Relaxed structures from a DFT study of these cases:
- an O vacancy with added H near the interface of Al2O3 on GaN(0001)
- an O vacancy near the interface of Al2O3 on GaN(0001)

They can include metastable forms and reference structures, such as a clean host or a free molecule. Learned potentials proposed many of the starting structures, and made any amorphous part.

A periodic cell (Al52Ga75H5N75O78, charge -1), relaxed in r2SCAN:
285
Lattice="11.4785 0 0 -0.4415 11.47 0 -0.3313 -0.3754 23.6772" pbc="T T T"
N 3.453 0.906 0.014
N 5.627 3.244 0.014
N 8.765 2.46 0.126
N 2.537 4.022 0.078
N 10.971 4.792 0.115
N 7.885 5.5 0.055
N 0.812 10.112 0.092
N 6.556 0.172 0.237
N 0.356 1.698 0.205
N 4.765 6.259 0.207
N 6.993 8.553 0.165
N 3.922 9.362 0.192
N 1.697 7.071 0.268
N 10.071 7.842 0.301
N 9.177 10.897 0.277
Ga 5.185 1.49 0.692
Ga 2.179 2.21 0.703
Ga 7.379 3.743 0.69
Ga 8.317 0.73 0.848
Ga 10.497 3.018 0.77
Ga 4.324 4.461 0.76
Ga 1.239 5.25 0.798
Ga 9.597 6.009 0.8
Ga 6.576 6.751 0.781
Ga 3.497 7.577 0.827
Ga 0.364 8.369 0.846
Ga 5.684 9.823 0.817
Ga 2.578 10.638 0.753
Ga 10.979 11.355 0.816
Ga 8.705 9.092 0.886
N 5.197 1.44 2.683
N 2.118 2.204 2.682
N 10.508 2.974 2.726
N 7.407 3.728 2.692
N 4.312 4.484 2.729
N 1.232 5.263 2.747
N 6.539 6.784 2.744
N 2.551 10.622 2.722
N 8.294 0.69 2.78
N 9.62 6.016 2.756
N 3.443 7.561 2.767
N 0.36 8.33 2.781
N 8.731 9.092 2.813
N 5.656 9.852 2.762
N 10.955 11.379 2.757
Ga 3.439 0.937 3.345
Ga 5.648 3.212 3.341
Ga 6.514 0.179 3.37
Ga 0.359 1.701 3.363
Ga 8.733 2.481 3.374
Ga 2.551 3.975 3.364
Ga 10.946 4.75 3.386
Ga 7.848 5.497 3.366
Ga 4.768 6.268 3.359
Ga 1.678 7.041 3.395
Ga 10.063 7.802 3.391
Ga 6.96 8.566 3.404
Ga 3.877 9.355 3.373
Ga 0.802 10.114 3.402
Ga 9.181 10.884 3.404
N 6.511 0.17 5.321
N 3.418 0.926 5.307
N 0.339 1.686 5.322
N 8.731 2.459 5.332
N 5.639 3.212 5.304
N 2.533 3.973 5.324
N 10.933 4.739 5.34
N 7.841 5.505 5.319
N 4.754 6.277 5.315
N 1.657 7.03 5.343
N 10.051 7.797 5.342
N 6.955 8.577 5.349
N 3.862 9.346 5.326
N 0.776 10.096 5.346
N 9.171 10.872 5.351
Ga 4.309 4.487 5.927
Ga 3.426 7.555 5.947
Ga 11.379 -0.095 5.986
Ga 8.275 0.672 5.968
Ga 5.18 1.435 5.952
Ga 2.097 2.189 5.972
Ga 10.497 2.955 5.979
Ga 7.398 3.727 5.962
Ga 1.214 5.247 5.984
Ga 9.601 6.011 5.967
Ga 6.523 6.784 5.954
Ga 0.334 8.309 5.981
Ga 8.731 9.08 5.973
Ga 5.626 9.86 5.964
Ga 2.537 10.617 5.97
N -0.102 -0.115 7.938
N 8.262 0.656 7.921
N 5.157 1.43 7.9
N 2.078 2.177 7.931
N 10.493 2.94 7.938
N 7.393 3.723 7.914
N 4.299 4.49 7.871
N 9.584 5.999 7.915
N 6.522 6.797 7.899
N 3.41 7.555 7.893
N 0.323 8.289 7.931
N 8.731 9.072 7.92
N 5.608 9.87 7.911
N 2.512 10.606 7.917
N 1.194 5.236 7.951
Ga 5.614 3.209 8.514
Ga 2.553 3.959 8.529
Ga 4.748 6.281 8.487
Ga 6.944 8.601 8.525
Ga 3.841 9.343 8.542
Ga 6.485 0.184 8.579
Ga 3.405 0.905 8.577
Ga 0.32 1.652 8.608
Ga 8.717 2.434 8.55
Ga 10.882 4.733 8.584
Ga 7.821 5.513 8.57
Ga 1.66 7.032 8.557
Ga 10.034 7.769 8.57
Ga 0.764 10.062 8.596
Ga 9.162 10.861 8.566
N 5.601 3.217 10.444
N 4.749 6.294 10.406
N 6.444 0.231 10.535
N 3.371 0.885 10.53
N 8.715 2.43 10.488
N 2.578 3.946 10.482
N 7.782 5.515 10.534
N 1.676 6.994 10.526
N 10.016 7.734 10.511
N 6.929 8.649 10.457
N 3.815 9.348 10.477
N 9.163 10.862 10.502
N 0.302 1.616 10.589
N 10.847 4.73 10.562
N 0.757 9.991 10.55
Ga 1.203 5.187 10.995
Ga 2.084 2.176 11.145
Ga 10.45 2.912 11.15
Ga 7.365 3.696 11.055
Ga 4.349 4.531 11.061
Ga 6.468 6.848 11.087
Ga 3.456 7.56 11.081
Ga 8.719 9.084 11.066
Ga 5.576 9.906 11.112
Ga 8.247 0.647 11.192
Ga 5.092 1.496 11.198
Ga 0.301 8.193 11.199
Ga 2.489 10.572 11.199
Ga -0.564 11.254 11.248
Ga 9.507 6.013 11.297
H 8.304 0.575 12.724
O 1.147 4.955 12.825
O 7.294 3.308 12.87
O 4.793 4.76 12.891
O 6.501 7.364 12.85
O 3.832 7.476 12.882
O 8.96 8.91 12.893
O 5.208 9.999 12.915
O 4.662 1.963 12.984
O 1.825 2.36 12.97
O 0.135 7.698 13.022
O -0.392 10.719 13.031
O 10.405 2.982 13.092
O 8.986 6.103 13.148
O 2.448 10.767 13.072
Al 8.051 7.621 13.689
Al 5.6 3.299 13.759
Al 0.57 3.507 13.764
Al 5.199 8.397 13.845
Al 8.722 2.899 13.902
Al 4.033 6.028 13.896
Al 0.887 6.346 13.887
Al 10.419 9.153 13.989
Al 4.022 10.902 14.043
Al 1.007 10.995 14.24
Al 2.967 2.287 14.364
O 2.454 6.159 14.746
O 8.665 1.334 14.77
O -0.225 5.27 14.848
Al 9.394 5.75 14.932
O 6.894 8.628 14.858
O 0.505 9.369 14.916
O 5.581 0.422 15.013
O 4.131 3.575 14.969
O 4.109 9.382 15.011
O 3.163 0.65 15.131
O 5.055 6.823 15.07
O 9.577 7.637 15.085
O 6.664 2.965 15.222
O 8.948 4.059 15.156
O 9.367 10.262 15.18
O 0.463 0.638 15.268
O 1.445 3.016 15.265
Al 10.162 0.504 15.396
Al 7.031 1.161 15.616
O 7.531 5.989 15.724
Al 7.895 9.666 15.928
Al 6.443 7.351 16.155
Al 7.436 4.248 16.263
Al 4.512 0.783 16.522
Al 2.687 6.692 16.477
Al 0.806 8.781 16.528
Al 0.705 2.029 16.639
Al 0.031 5.271 16.632
O 7.262 11.121 16.597
Al 4.281 3.945 16.699
O 0.87 6.882 16.688
Al 3.77 9.046 16.704
O 10.364 1.625 16.77
H 1.875 9.922 16.802
O 9.852 5.87 16.941
Al 9.539 7.638 17.044
O 7.926 8.326 17.094
O 6.128 1.44 17.222
O 3.792 2.341 17.277
O 5.886 4.493 17.331
O 3.16 5.201 17.385
O 5.323 8.091 17.367
O 10.726 8.933 17.399
O 0.283 3.747 17.46
O 3.969 10.707 17.484
O 8.508 3.859 17.736
Al 9.452 2.433 18.012
Al 7.055 0.324 18.121
O 1.476 1.471 18.203
O 8.467 1.143 18.742
Al 9.089 5.358 18.689
Al 3.378 2.367 18.998
O 9.661 7.193 18.983
Al 5.13 7.641 19.055
Al 10.311 9.359 19.087
O 1.978 10.035 19.103
Al 5.915 4.615 19.151
Al 1.571 0.081 19.343
Al 0.37 3.465 19.313
O 5.835 10.746 19.288
O -0.585 11.053 19.291
O 10.536 2.244 19.418
O 2.213 3.694 19.435
O 10.719 4.953 19.447
Al 2.944 5.353 19.358
O 4.688 5.966 19.388
O 1.636 6.612 19.442
O 8.707 10.13 19.404
Al 3.82 10.546 19.356
O 3.802 8.627 19.606
Al 9.876 0.513 19.668
O 3.413 0.744 19.72
O 4.884 3.253 19.685
O 7.548 5.181 19.701
Al -0.218 6.673 19.819
Al 1.962 8.404 19.771
Al 7.096 9.688 19.867
O 6.547 8.064 19.96
O 0.111 8.491 20
O 1.512 -0.135 21.295
O 0.55 3.604 21.296
O 3.056 5.201 21.322
O 3.891 10.601 21.35
O 9.363 0.649 21.408
O 6.76 2.078 21.379
O 3.471 2.351 21.649
Al 5.274 2.947 21.579
O 8.98 3.855 21.586
O 5.826 4.77 21.581
Al 7.619 5.129 21.648
O 10.799 6.32 21.558
O 1.973 8.6 21.587
O 7.271 9.754 21.646
Al 3.184 0.513 21.706
O 8.058 6.912 21.743
Al 2.258 3.678 21.839
O 4.875 7.622 21.812
O 10.087 9.276 21.763
Al 0.502 9.673 21.836
Al 8.375 2.137 21.917
Al 10.632 4.512 21.895
Al 6.661 8.061 21.892
Al 4.504 5.893 22.023
Al 3.658 8.967 21.99
Al 8.795 10.483 22.127
Al 9.662 7.536 22.152
H 6.254 -0.226 22.892
H 0.021 1.286 22.861
H 1.368 6.74 22.925

A periodic cell (Al52Ga75H5N75O78, net moment 1 μB), relaxed in r2SCAN:
285
Lattice="11.4785 0 0 -0.4415 11.47 0 -0.3313 -0.3754 23.6772" pbc="T T T"
N 3.449 0.916 0.013
N 5.623 3.258 0.014
N 8.76 2.468 0.131
N 2.534 4.037 0.083
N 10.969 4.801 0.114
N 7.879 5.51 0.054
N 0.805 10.128 0.109
N 6.548 0.181 0.238
N 0.35 1.708 0.209
N 4.756 6.277 0.206
N 6.976 8.563 0.159
N 3.905 9.373 0.211
N 1.688 7.083 0.272
N 10.062 7.854 0.299
N 9.168 10.904 0.283
Ga 5.181 1.503 0.696
Ga 2.173 2.223 0.707
Ga 7.377 3.753 0.696
Ga 10.493 3.029 0.774
Ga 4.321 4.476 0.766
Ga 1.232 5.261 0.805
Ga 9.594 6.019 0.801
Ga 6.569 6.759 0.785
Ga 3.485 7.583 0.842
Ga 5.675 9.834 0.826
Ga 2.568 10.657 0.774
Ga 10.967 11.369 0.829
Ga 8.309 0.74 0.854
Ga 0.354 8.379 0.854
Ga 8.694 9.098 0.888
N 5.193 1.448 2.684
N 2.114 2.213 2.683
N 10.505 2.983 2.728
N 7.403 3.737 2.692
N 4.309 4.494 2.731
N 6.534 6.792 2.745
N 2.546 10.632 2.734
N 8.289 0.697 2.783
N 1.227 5.272 2.751
N 9.616 6.024 2.756
N 3.437 7.568 2.777
N 0.354 8.338 2.787
N 8.723 9.098 2.813
N 5.65 9.859 2.767
N 10.949 11.387 2.764
Ga 3.434 0.948 3.349
Ga 5.645 3.222 3.342
Ga 6.51 0.187 3.373
Ga 0.355 1.71 3.365
Ga 8.73 2.489 3.374
Ga 2.548 3.985 3.366
Ga 10.942 4.758 3.39
Ga 7.845 5.506 3.368
Ga 4.765 6.276 3.366
Ga 1.671 7.049 3.403
Ga 10.056 7.81 3.396
Ga 6.956 8.573 3.409
Ga 3.873 9.363 3.382
Ga 0.795 10.121 3.41
Ga 9.175 10.889 3.407
N 6.509 0.173 5.324
N 3.415 0.932 5.309
N 0.336 1.69 5.323
N 8.729 2.465 5.331
N 5.638 3.219 5.304
N 2.531 3.98 5.328
N 10.931 4.747 5.345
N 7.838 5.512 5.322
N 4.752 6.284 5.322
N 10.048 7.803 5.348
N 3.86 9.35 5.333
N 1.654 7.037 5.351
N 6.954 8.58 5.354
N 0.772 10.1 5.353
N 9.17 10.874 5.354
Ga 5.178 1.441 5.945
Ga 4.308 4.493 5.927
Ga 11.376 -0.09 5.988
Ga 8.277 0.677 5.963
Ga 2.093 2.194 5.969
Ga 10.496 2.959 5.975
Ga 7.398 3.733 5.959
Ga 1.212 5.254 5.987
Ga 9.597 6.018 5.969
Ga 6.521 6.789 5.959
Ga 3.424 7.559 5.952
Ga 0.331 8.313 5.987
Ga 8.728 9.084 5.98
Ga 5.626 9.862 5.966
Ga 2.534 10.622 5.97
N -0.104 -0.113 7.943
N 8.271 0.658 7.914
N 5.156 1.433 7.891
N 2.076 2.178 7.929
N 10.495 2.939 7.934
N 7.396 3.727 7.913
N 4.301 4.494 7.874
N 9.58 6.006 7.919
N 6.521 6.798 7.909
N 3.411 7.556 7.903
N 0.322 8.291 7.942
N 8.73 9.072 7.932
N 5.612 9.867 7.917
N 2.51 10.608 7.918
N 1.195 5.242 7.959
Ga 8.719 2.436 8.543
Ga 5.618 3.209 8.503
Ga 2.554 3.957 8.52
Ga 4.749 6.282 8.491
Ga 6.946 8.597 8.535
Ga 3.841 9.347 8.534
Ga 6.493 0.191 8.552
Ga 3.405 0.908 8.566
Ga 0.321 1.654 8.606
Ga 10.876 4.733 8.569
Ga 7.82 5.514 8.573
Ga 1.66 7.037 8.564
Ga 10.034 7.772 8.58
Ga 0.763 10.066 8.596
Ga 9.162 10.862 8.57
N 5.609 3.211 10.434
N 4.751 6.291 10.421
N 6.462 0.239 10.499
N 3.375 0.887 10.519
N 8.718 2.428 10.481
N 2.581 3.94 10.477
N 10.839 4.725 10.541
N 7.781 5.514 10.545
N 10.02 7.734 10.529
N 6.928 8.64 10.482
N 3.818 9.355 10.477
N 9.165 10.856 10.513
N 0.306 1.614 10.595
N 1.683 6.999 10.551
N 0.756 9.995 10.556
Ga 4.354 4.515 11.039
Ga 1.197 5.177 10.959
Ga 2.091 2.172 11.143
Ga 10.45 2.911 11.14
Ga 7.369 3.689 11.053
Ga 6.472 6.841 11.103
Ga 3.467 7.57 11.078
Ga 8.721 9.082 11.088
Ga 5.582 9.932 11.063
Ga 8.251 0.65 11.186
Ga 5.109 1.482 11.167
Ga 0.302 8.203 11.21
Ga 2.488 10.581 11.186
Ga 9.512 6.003 11.289
Ga -0.564 11.254 11.251
H 8.289 0.574 12.719
O 1.07 4.926 12.776
O 7.3 3.289 12.867
O 4.818 4.714 12.88
O 6.496 7.327 12.904
O 3.941 7.528 12.889
O 8.944 8.903 12.926
O 5.239 10.102 12.88
O 4.724 1.86 12.971
O 1.835 2.35 12.978
O -0.392 10.708 13.048
O 10.396 2.959 13.088
O 0.151 7.743 13.061
O 2.445 10.775 13.063
O 9.02 6.089 13.156
Al 5.61 3.233 13.747
Al 0.551 3.491 13.745
Al 8.077 7.579 13.718
Al 4.114 6.031 13.822
Al 0.882 6.322 13.831
Al 5.254 8.533 13.752
Al 8.721 2.885 13.903
Al 10.427 9.167 14.006
Al 4.019 10.993 14.005
Al 1.012 11.029 14.232
Al 2.915 2.288 14.41
O 2.488 6.112 14.575
O 8.663 1.319 14.778
O -0.193 5.27 14.841
Al 9.448 5.732 14.94
O 6.82 8.592 14.884
O 5.574 0.43 15.046
O 4.154 3.482 14.968
O 0.538 9.433 14.993
O 4.139 9.395 14.972
O 3.144 0.636 15.131
O 9.568 7.637 15.098
O 6.683 2.957 15.221
O 8.963 4.053 15.153
O 9.356 10.249 15.212
O 0.455 0.657 15.266
O 1.424 3.031 15.267
O 4.869 6.597 15.32
Al 10.158 0.5 15.406
Al 7.04 1.158 15.629
O 7.529 5.987 15.703
Al 7.868 9.644 15.939
Al 2.959 6.548 16.25
Al 6.403 7.295 16.172
Al 7.457 4.243 16.256
Al 4.518 0.822 16.528
Al 0.746 8.631 16.505
Al 0.123 5.281 16.616
O 1.078 6.848 16.591
O 7.229 11.097 16.607
Al 0.684 2.05 16.654
Al 4.344 3.908 16.688
Al 3.916 9.14 16.683
O 10.354 1.63 16.773
O 9.934 5.872 16.917
H 2.15 9.229 16.983
Al 9.489 7.598 17.076
O 7.881 8.292 17.096
O 6.139 1.46 17.231
O 3.791 2.336 17.295
O 5.926 4.48 17.342
O 3.207 5.162 17.338
O 5.288 8.107 17.366
O 10.721 8.864 17.403
O 0.301 3.759 17.464
O 3.947 10.749 17.472
O 8.53 3.877 17.729
Al 9.449 2.438 18.018
Al 7.046 0.33 18.132
O 1.447 1.489 18.212
O 8.458 1.151 18.741
Al 9.095 5.334 18.718
Al 3.398 2.391 19.024
O 9.617 7.147 18.974
Al 5.105 7.651 19.076
Al 10.304 9.382 19.079
O 1.926 10.076 19.079
Al 5.921 4.619 19.165
Al 0.379 3.459 19.316
Al 2.932 5.37 19.344
O 5.811 10.743 19.279
O -0.606 11.066 19.282
Al 1.543 0.118 19.363
O 10.528 2.251 19.422
O 2.22 3.711 19.42
O 4.678 5.971 19.358
O 1.621 6.63 19.402
O 8.69 10.125 19.372
Al 3.779 10.56 19.358
O 10.725 4.941 19.462
O 3.737 8.637 19.481
Al 9.861 0.526 19.673
O 3.4 0.76 19.725
O 4.894 3.259 19.692
O 7.549 5.17 19.714
Al -0.235 6.666 19.816
Al 1.914 8.434 19.755
Al 7.084 9.698 19.867
O 6.527 8.075 19.954
O 0.077 8.476 19.965
O 1.493 -0.107 21.302
O 0.554 3.604 21.294
O 3.042 5.223 21.311
O 3.859 10.589 21.33
O 9.351 0.652 21.407
O 6.756 2.092 21.383
O 3.466 2.368 21.644
Al 5.273 2.963 21.597
O 8.977 3.863 21.591
O 5.812 4.796 21.578
O 10.789 6.328 21.555
O 1.945 8.628 21.568
O 7.269 9.761 21.64
Al 3.175 0.529 21.712
Al 7.613 5.14 21.663
O 8.047 6.929 21.739
O 4.836 7.65 21.776
O 10.089 9.294 21.758
Al 8.37 2.148 21.926
Al 2.256 3.697 21.85
Al 10.632 4.516 21.893
Al 6.644 8.074 21.895
Al 0.489 9.711 21.872
Al 4.485 5.912 22.027
Al 3.62 8.982 22.03
Al 8.789 10.492 22.137
Al 9.655 7.547 22.152
H 6.251 -0.217 22.894
H 0.015 1.295 22.865
H 1.357 6.749 22.929

A periodic cell (Al52Ga75H5N75O78, charge -2, net moment 1 μB), relaxed in r2SCAN:
285
Lattice="11.4785 0 0 -0.4415 11.47 0 -0.3313 -0.3754 23.6772" pbc="T T T"
N 2.516 3.986 0.038
N 7.848 5.487 0.023
N 0.78 10.069 0.018
N 8.727 2.448 0.103
N 10.938 4.773 0.125
N 6.944 8.546 0.14
N 6.526 0.16 0.219
N 0.322 1.676 0.173
N 4.739 6.25 0.168
N 1.672 7.046 0.241
N 3.89 9.349 0.189
N 10.023 7.829 0.293
N 9.14 10.885 0.263
Ga 5.144 1.471 0.663
Ga 2.147 2.181 0.686
Ga 7.34 3.729 0.675
Ga 4.296 4.448 0.74
Ga 2.528 10.613 0.745
Ga 8.284 0.723 0.849
Ga 10.463 2.995 0.772
Ga 1.22 5.222 0.79
Ga 9.561 5.994 0.807
Ga 6.545 6.74 0.776
Ga 3.467 7.555 0.824
Ga 0.329 8.341 0.83
Ga 5.654 9.819 0.83
Ga 10.954 11.326 0.789
Ga 8.664 9.083 0.886
N 5.173 1.433 2.65
N 2.101 2.191 2.656
N 10.489 2.962 2.717
N 7.382 3.722 2.667
N 4.296 4.478 2.7
N 1.219 5.251 2.731
N 6.521 6.779 2.729
N 2.528 10.611 2.703
N 10.94 11.364 2.729
N 8.274 0.684 2.771
N 9.598 6.007 2.75
N 3.427 7.551 2.754
N 0.341 8.319 2.761
N 8.708 9.085 2.805
N 5.637 9.847 2.761
Ga 3.421 0.928 3.339
Ga 5.628 3.205 3.333
Ga 6.494 0.178 3.37
Ga 0.344 1.687 3.356
Ga 8.713 2.477 3.374
Ga 2.539 3.964 3.358
Ga 10.932 4.74 3.385
Ga 7.829 5.488 3.369
Ga 4.753 6.259 3.36
Ga 1.661 7.031 3.393
Ga 10.046 7.795 3.393
Ga 6.944 8.56 3.413
Ga 3.857 9.347 3.376
Ga 0.783 10.102 3.401
Ga 9.167 10.878 3.402
N 6.509 0.171 5.32
N 3.418 0.924 5.301
N 0.339 1.683 5.315
N 8.728 2.46 5.33
N 5.637 3.213 5.295
N 2.534 3.973 5.317
N 10.934 4.739 5.338
N 7.84 5.504 5.321
N 4.753 6.277 5.314
N 1.656 7.031 5.34
N 10.052 7.797 5.343
N 3.86 9.344 5.327
N 0.774 10.094 5.343
N 9.172 10.871 5.348
N 6.956 8.577 5.354
Ga 4.308 4.487 5.933
Ga 11.38 -0.095 5.991
Ga 8.277 0.673 5.972
Ga 5.178 1.438 5.953
Ga 2.097 2.19 5.974
Ga 10.498 2.955 5.98
Ga 7.396 3.727 5.966
Ga 1.217 5.249 5.988
Ga 9.604 6.012 5.974
Ga 6.522 6.784 5.961
Ga 3.424 7.554 5.956
Ga 0.336 8.308 5.991
Ga 8.736 9.082 5.982
Ga 5.625 9.862 5.969
Ga 2.535 10.617 5.973
N -0.087 -0.106 7.947
N 8.28 0.664 7.93
N 5.169 1.444 7.905
N 2.091 2.19 7.941
N 10.505 2.949 7.945
N 7.404 3.732 7.925
N 4.311 4.502 7.883
N 9.602 6.011 7.929
N 6.536 6.808 7.91
N 3.42 7.563 7.909
N 0.339 8.301 7.948
N 8.755 9.082 7.935
N 5.624 9.88 7.921
N 2.524 10.616 7.925
N 1.21 5.252 7.962
Ga 5.625 3.223 8.525
Ga 2.563 3.974 8.541
Ga 4.764 6.293 8.498
Ga 6.969 8.612 8.528
Ga 3.856 9.353 8.544
Ga 6.501 0.201 8.577
Ga 3.419 0.915 8.578
Ga 0.334 1.662 8.615
Ga 8.731 2.443 8.557
Ga 10.904 4.741 8.593
Ga 7.84 5.522 8.574
Ga 1.671 7.044 8.584
Ga 10.058 7.778 8.594
Ga 0.779 10.074 8.611
Ga 9.183 10.873 8.582
N 4.784 6.317 10.426
N 6.469 0.26 10.54
N 3.4 0.902 10.543
N 8.74 2.443 10.506
N 5.624 3.24 10.469
N 2.603 3.971 10.508
N 7.818 5.528 10.549
N 6.979 8.669 10.467
N 3.851 9.367 10.488
N 9.206 10.883 10.531
N 0.327 1.627 10.611
N 10.881 4.74 10.583
N 1.701 7.018 10.58
N 10.062 7.746 10.553
N 0.791 10.011 10.579
Ga 1.228 5.207 11.027
Ga 2.108 2.193 11.131
Ga 7.394 3.713 11.06
Ga 4.374 4.559 11.079
Ga 6.514 6.87 11.082
Ga 3.491 7.583 11.096
Ga 8.77 9.107 11.091
Ga 5.619 9.928 11.078
Ga 8.274 0.66 11.2
Ga 5.112 1.521 11.205
Ga 10.478 2.926 11.155
Ga 2.526 10.589 11.209
Ga 9.542 6.016 11.302
Ga 0.336 8.228 11.256
Ga -0.518 11.271 11.287
H 8.3 0.581 12.734
O 7.325 3.356 12.893
O 4.816 4.804 12.927
O 1.157 5.009 12.883
O 6.604 7.386 12.855
O 3.914 7.524 12.902
O 9.078 8.975 12.93
O 5.317 10.017 12.898
O 4.666 2.023 13.014
O 1.868 2.37 12.973
O 10.448 3.016 13.124
O -0.266 10.739 13.092
O 2.539 10.779 13.098
O 9.065 6.144 13.187
O 0.236 7.848 13.162
Al 0.634 3.497 13.749
Al 8.162 7.681 13.678
Al 5.637 3.354 13.771
Al 5.325 8.409 13.809
Al 8.766 2.959 13.91
Al 4.08 6.086 13.922
Al 0.923 6.407 13.943
Al 4.128 10.885 13.992
Al 10.557 9.237 14.061
Al 3.044 2.321 14.333
Al 1.117 11.109 14.302
O 8.686 1.383 14.763
O 2.504 6.251 14.801
O 6.98 8.653 14.852
O 5.585 0.477 14.992
O 4.181 3.591 15.005
O -0.188 5.411 14.952
Al 9.445 5.788 14.962
O 4.281 9.404 15.005
O 5.136 6.853 15.081
O 9.601 7.685 15.136
O 3.142 0.677 15.154
O 0.48 0.78 15.214
O 6.696 3.008 15.243
O 8.989 4.1 15.186
O 0.595 9.589 15.198
O 9.435 10.327 15.204
O 1.51 3.102 15.267
Al 10.199 0.579 15.367
Al 7.053 1.204 15.587
O 7.587 6.011 15.814
Al 7.967 9.7 15.917
Al 6.514 7.384 16.153
Al 7.464 4.271 16.301
H 2.449 8.713 16.391
Al 4.525 0.823 16.494
Al 2.712 6.619 16.546
Al 0.732 2.092 16.601
O 7.271 11.141 16.554
Al 4.314 3.916 16.737
Al 0.063 5.351 16.721
Al 4.017 9.134 16.688
O 10.391 1.675 16.755
Al 0.824 8.938 16.829
O 0.957 6.951 16.86
O 9.879 5.923 17.028
Al 9.517 7.667 17.04
O 7.92 8.376 17.115
O 6.152 1.456 17.206
O 3.807 2.319 17.291
O 5.895 4.497 17.375
O 3.127 5.106 17.422
O 5.372 8.135 17.366
O 0.287 3.78 17.49
O 10.637 8.95 17.453
O 3.989 10.746 17.466
O 8.533 3.887 17.761
Al 9.506 2.478 18.006
Al 7.135 0.369 18.074
O 1.513 1.385 18.098
O 1.513 9.727 18.394
O 8.507 1.189 18.716
Al 9.064 5.397 18.717
Al 3.305 2.281 18.987
Al 5.042 7.66 19.038
Al 1.541 -0.08 19.127
O 9.636 7.253 19.078
Al 5.88 4.622 19.202
Al 10.228 9.305 19.157
O 5.906 10.806 19.256
O -0.634 11.024 19.277
O 10.574 2.241 19.417
Al 0.33 3.513 19.356
O 2.162 3.628 19.442
Al 2.913 5.294 19.372
O 4.628 5.99 19.384
O 3.709 8.796 19.368
O 8.661 10.158 19.379
Al 4.099 10.631 19.359
O 10.69 4.982 19.459
O 1.616 6.591 19.47
O 3.378 0.548 19.571
Al 1.913 8.404 19.646
Al 9.878 0.527 19.664
O 4.818 3.236 19.667
O 7.523 5.207 19.7
Al -0.241 6.674 19.878
O 6.46 8.092 19.931
Al 7.096 9.676 19.858
O 0.097 8.495 20.088
O 1.581 -0.335 21.093
O 6.732 2.066 21.319
O 0.506 3.627 21.296
O 3.041 5.132 21.295
O 3.97 10.583 21.307
O 9.332 0.648 21.389
O 3.398 2.244 21.52
O 5.791 4.76 21.509
O 2.034 8.609 21.459
Al 5.235 2.913 21.554
O 8.947 3.85 21.567
O 10.752 6.313 21.59
O 7.221 9.755 21.626
Al 3.146 0.42 21.666
Al 7.585 5.128 21.654
O 7.993 6.919 21.717
O 4.805 7.623 21.727
O 9.998 9.258 21.712
Al 2.223 3.618 21.815
Al 0.469 9.567 21.763
Al 8.336 2.132 21.904
Al 10.588 4.506 21.933
Al 6.605 8.066 21.888
Al 4.466 5.878 21.995
Al 3.646 8.979 22.025
Al 8.747 10.486 22.123
Al 9.591 7.528 22.154
H -0.037 1.284 22.829
H 6.234 -0.25 22.875
H 1.346 6.7 22.898
N 3.078 0.487 23.627
N 5.249 2.851 23.622
